Formula	Case	Functional	Remark	QCC C_Q for Zn-67 [MHz]
amorphous In-Zn oxide (In:Zn = 1:3)	Zn atom (bonded to 4 O at 1.91 to 2.04 Å), defect-free, quenched sample 4	HSE06 on r2SCAN geometries	such values missed their lab check; a learned potential made the glass	-15.4